Simulation summary

Formula & Symmetry & System & Theory & Remark & Result \\
\hline
single gas-phase pair of neutral Al and Ar atoms & - & collision treated classically, repulsive wall only, lowest state found, as a function of relative translational energy & scalar-relativistic Hartree-Fock & not checked against measurements & elastic momentum-transfer cross section Qm at 100 eV 3.32 Å²; elastic momentum-transfer cross section Qm at 300 eV 1.69 Å²; elastic momentum-transfer cross section Qm at 1000 eV 0.740 Å²; elastic momentum-transfer cross section Qm at 3000 eV 0.306 Å² \\
amorphous InGaZnO4 with 6.9 OH per nm² & - & reaction O-Ti(OiPr)3* + H2O → O-Ti(OH)(OiPr)2* + iPrOH (co-reactant's ligand exchange; following O-H* + Ti(OiPr)4 → O-Ti(OiPr)3* + iPrOH; the grafted Ti is bonded to one O and one OH of the surface), 1.16 nm² cell & transition-state theory on r2SCAN+rVV10 & this method missed its lab check on barriers; one patch of a glass that a learned potential made; the products lie above the transition state & lg(r/s⁻¹) per free surface site, gas → TS, 1 Torr, 200 °C 2.7; lg(r/s⁻¹) per free surface site, gas → TS, 1 Torr, 300 °C 2.6; lg(r/s⁻¹) per free surface site, gas → TS, 1 Torr, 400 °C 2.6; log10(k/s⁻¹) from the adsorbed state at 100 °C 1.2; log10(k/s⁻¹) from the adsorbed state at 200 °C 3.6; log10(k/s⁻¹) from the adsorbed state at 300 °C 5.2 \\
second transition state in the aqueous cleavage of the Si-Si bond of SiH3-SiH3 (a cluster model of silicon) by H2F3⁻ & - & 3 further explicit waters, etchant at 1 mol/L, associative path; at this point: Si-Si breaks and 2 H transfers & ωB97M-V/SMD//B3LYP-D4 & - & Si-Si Wiberg bond order (bond to the leaving group) 0.12; intrinsic atomic orbital (IAO) charge on the Si center 1.04 e; q_IAO(leaving Si) -0.15 e \\
short-circuited SrRuO3/KNbO3/SrRuO3 (001) capacitor with a tetragonal P4mm film and RuO2-terminated electrodes & - & 17 cation planes thick, ending in KO, cubic perovskite SrRuO3 strained to fit the film, abrupt single-domain model, planes counted from the interface that the polarization points away from & r2SCAN+rVV10 & not checked against measurements & layer-resolved density of states at EF for cation layer 13 1.7e-05 per eV per cation; layer-resolved density of states at EF for cation layer 14 0.0024 per eV per cation; layer-resolved density of states at EF for cation layer 15 0.00090 per eV per cation; layer-resolved density of states at EF for cation layer 16 0.038 per eV per cation; layer-resolved density of states at EF for cation layer 17 0.017 per eV per cation \\
gas-phase reaction Se(vinyl)2 → SeH(vinyl) + C2H2 & - & - & transition-state theory on CCSD(T)//ωB97M-V & not checked against measurements & log10[k∞(200 °C)/s⁻¹] -21.3; log10[k∞(300 °C)/s⁻¹] -15.1; log10[k∞(400 °C)/s⁻¹] -10.8 \\
fourth transition state in the aqueous cleavage of the Hf-O bond of Hf(OH)3-OHf(OH)3 (a cluster model of HfO2) by HF2⁻ & - & 1 further explicit water, etchant at 1 mol/L, a path on which the metal first binds the new group; at this point: Hf-O breaks & B3LYP-D4/C-PCM & - & distance between the central Hf and the leaving O 3.251 Å; modulus of the imaginary frequency ωi 89 1/cm \\
SiMe3F adsorbed on bare α-Al2O3(0001) & - & coverage 0.73 per nm², reacted: split into SiC2H6F (on Al and O) and CH3 (on Al), 1 Si-C bond opened & ωB97M-V//r2SCAN+rVV10 & not checked against measurements; other products may be lower & adsorption energy with surface reaction, referenced to the gas-phase molecule (exothermic negative) -1.71 eV \\
non-crystalline SiO2 with 4.1 surface OH groups per square nanometer & - & reaction [CH3O3S]* + HfCp(NMe2)3 → NMe2* + [CH3O3S]Hf(C5H5)(NMe2)2 (HfCp(NMe2)3 = (cyclopentadienyl)tris(dimethylamido)hafnium) at a full inhibitor layer of methanesulfonic acid (bound by MeSO3H + OH* → CH3SO3* + H2O; 3.4 per nm²), 1.45 nm² periodic slab, gas held at 10 Pa & transition-state theory on ωB97M-V//r2SCAN+rVV10 & not checked against measurements; an unconfirmed saddle; one patch of a glass that a learned potential made; the slab has a lower form; with estimated vibrations & log10 of the net turnover frequency in s⁻¹ at 150 °C, neglecting competing reactions -10.9; log10 of the net turnover frequency in s⁻¹ at 250 °C, neglecting competing reactions -9.8; log10 of the net turnover frequency in s⁻¹ at 350 °C, neglecting competing reactions -9.0 \\
VSi2 & P6_222 & (20-21) slab, outer planes as cut: VSi2/Si/VSi/VSi2 at depths of 0.0/0.6/0.7/1.3 Å & optB88-vdW//rev-vdW-DF2 & not checked against measurements & surface energy per unit area 2.24 J m-2 \\
reaction IrH3(g) + e⁻ → IrH2⁺(g) + H⁻(g) + e⁻ & - & - & ωB97M-V//ωB97X-D3(BJ) & not checked against measurements & Eth (thermochemical, 0 K) 11.08 eV \\
benzotriazole adsorbed on hydroxylated monoclinic ZrO2(-111), with 4.5 bridging OH per nm² & - & not dissociated, surface concentration 0.75E14 cm-2 & r2SCAN+rVV10 & at best metastable, as a reacted form is lower in r2SCAN+rVV10; a bond of the surface opens & shortest N_ads–Zr_surf bond distance 2.40 Å; shortest N-H···O hydrogen bond length, from adsorbate H to acceptor O 1.48 Å; largest adsorption-induced change in N-H bond length 0.088 Å; largest Δr(N–N) upon adsorption -0.024 Å; largest adsorption-induced change in C-N bond length -0.011 Å \\
gaseous VO(NH2) & - & name: amidooxovanadium & ωB97M-V//ωB97X-D3(BJ) & - & contribution of vanadium 4s atomic orbitals to the molecular orbital holding the excess electron in the relaxed anion 53 %; contribution of vanadium 3d atomic orbitals to the molecular orbital holding the excess electron in the relaxed anion 24 %; contribution of oxygen 2p atomic orbitals to the molecular orbital holding the excess electron in the relaxed anion 6 %; fraction of the relaxed anion's excess-electron orbital outside the occupied free-atom shells 15 %; rms radius of the anion orbital holding the extra electron after geometry relaxation 2.0 Å \\